## film of tetragonal InGaP₂(001) [zincblende (100)] on tetragonal Pb₂ZrTiO₆(110) [perovskite (100)]
r2SCAN+rVV10 results
work of separation: 1.28 J/m²
shortest distance across: 1.88 Å
interface dipole: 0.958 eV

## tetragonal AlInAs₂(112) [zincblende (110)] covered by monoclinic XeF₄(102̄)
r2SCAN+rVV10 with HSE06 band edges results
valence offset (film less substrate): -2.99 eV
conduction offset (film less substrate): 0.259 eV

## film of face-centered cubic Al(100) on orthorhombic Ru₂Si(001)
r2SCAN+rVV10 results
work of separation: 3.52 J/m²
shortest distance across: 2.35 Å
contact potential: -0.431 eV

## film of B3 BeTe(110) on orthorhombic AlGaN₂(100) [wurtzite (11-20)]
r2SCAN+rVV10 results
work of separation: 0.947 J/m²
shortest distance across: 1.63 Å
interface dipole: 0.283 eV

## titanium aluminum carbide 312 (Ti₃AlC₂) [P6₃/mmc]
r2SCAN+rVV10 results
work of adhesion to MgO(001) by r2SCAN+rVV10: 0.95 J/m²

## cubic BaSnO₃(100) covered by orthorhombic FeP₂(101)
r2SCAN+rVV10 with HSE06 band edges results
valence offset (film less substrate): 1.60 eV
conduction offset (film less substrate): 0.628 eV

## P63mc CdSe(0001)A on Fm-3m Mg2Ge(111)
r2SCAN+rVV10 with HSE06 band edges results
valence offset (film less substrate): -1.35 eV
conduction offset (film less substrate): -0.314 eV

## I41/amd YSi2(101) on Cmcm HfGe2(001)
r2SCAN+rVV10 results
work of separation: 2.56 J/m²
shortest distance across: 2.54 Å
contact potential: -0.697 eV